Calculated properties

Calculations on Sn on Zr's site in monoclinic ZrO2 (P21/c) with r2SCAN (remark: this charge state isn't settled) yield a nearest-neighbor Sn-O distance (charge state +2) of 2.03 angstrom, an off-centre displacement of the Sn atom at charge +2 of 0.21 angstrom, a nearest-neighbor Sn-O distance (charge state +1) of 2.04 angstrom and an off-centre displacement of the Sn atom at charge +1 of 0.13 angstrom. With DD-RSH-CAM, we obtain for Sn on Ti's site in Pb2ZrTiO6 (R3m) a nearest-neighbor Sn-O distance (charge state +1) of 2.02 angstrom, an off-centre displacement of the Sn atom at charge +1 of 0.12 angstrom, a nearest-neighbor Sn-O distance (charge state 0) of 2.02 angstrom and an off-centre displacement of the Sn atom at charge 0 of 0.09 angstrom.